First-principles data

We ran HSE06 + Boltzmann transport with a constant relaxation time on the Ba-Pb compound Ba3Pb5 (space group Cmcm) (r2SCAN cell and atomic positions, with c > a > b) (remark: the same calculation in r2SCAN missed its lab check on Hall coefficients for a constant mean free path) and found that its low-field ordinary Hall constant at 295 K for a field applied along the a direction (positive if hole-like) is 6.50 ×10⁻¹⁰ m³/C, its normal Hall coefficient at 295 K (low field along b, negative for n-type conduction) is 11.2 ×10⁻¹⁰ m³/C, its ordinary weak-field Hall coefficient at 295 K with the field along the c axis (negative for electron-like carriers) is -1.76 ×10⁻¹⁰ m³/C and its low-field ordinary Hall constant at 295 K, averaged over field directions (positive if hole-like) is 5.32 ×10⁻¹⁰ m³/C.
We ran a mean-field microkinetic model on rev-vdW-DF2 (worse than guessing on published processes) on three-step thermal ALD of Al3Sc with ScBr3, Al(CH3)3 and H2 pulses, in that order, on Al3Sc(111) with mixed Al–Sc termination (doses: 10 Pa for 2 s then 100 Pa for 10 s then 100 Pa for 10 s, with 5 s purges) (remark: this model missed its lab check; saturation is unsure, as dense layers rebuild the surface; growth, off the film's composition, with solid C favoured; the co-reactant alone keeps depositing its own metal) and found that its net growth per cycle (GPC) of Al at 400 °C is 2.3 atoms/nm² and its net growth per cycle (GPC) of Sc at 400 °C is 0.34 atoms/nm².
When the gas-phase dissociative electron attachment e⁻ + Zn(OH)(acac) → Zn(OH)⁻ + acac (acac: acetylacetonato) is calculated with r2SCAN-D4//ωB97X-D3(BJ) (remark: not checked against measurements), the Eth (thermochemical, 0 K) is 2.54 eV.
We ran r2SCAN-D4//ωB97X-D3(BJ) on the gas-phase dissociative ionization e⁻ + SbMe2(iPr) → SbMe(iPr)⁺ + CH3 + 2 e⁻ (remark: not checked against measurements) and found that its Eth (thermochemical, 0 K) is 9.57 eV.
When interstitial Zn in Dy2O3 (space group Ia-3) is calculated with DD-RSH-CAM, the closest zinc–oxygen distance, charge state +2 is 1.90 Å, the closest zinc–oxygen distance, charge state 0 is 1.93 Å, the closest zinc–oxygen distance, charge state -1 is 2.02 Å and the closest zinc–oxygen distance, charge state -2 is 2.04 Å.
We ran r2SCAN on a Zn atom (bonded to 4 O; 3.86 Å from the defect) at an O vacancy holding one H (charge -1; as H on metal; the missing O was bonded to 1 In and 3 Zn; nearest metals Zn at 1.8 Å, Zn at 2.2 Å, In at 2.3 Å, Zn at 2.5 Å and Zn at 3.1 Å) in amorphous In-Zn oxide (In:Zn = 1:5) (remark: such values missed their lab check; a learned potential made the glass; it may ionize in a larger cell; metals trap two of the electrons, and in HSE06 such forms are almost never as stable as charge +1) and found that its ⁶⁷Zn quadrupole coupling C_Q (eQV_zz/h) is -21.8 MHz and its EFG asymmetry parameter η is 0.56.
When TiCl4 on the bare (11-20) face of 4H-SiC (molecular adsorption, coverage 0.93 nm⁻²) is calculated with r2SCAN+rVV10, the shortest Cl(adsorbate)-Si(surface) bond length is 2.16 Å, the shortest Ti(adsorbate)-C(surface) bond length is 2.00 Å and the largest change in titanium-chlorine bond length on adsorption is 0.376 Å.
We ran HSE06 on a Hf atom (bonded to 5 O at 1.98 to 2.13 Å; 1.4 Å into the amorphous HfO2 from the interface) in a stack of HfO2 on InGa3Zn2O8 (both amorphous) (remark: one small model of the interface) and found that its IAO atomic charge of hafnium in the electronic ground state is 1.57 e.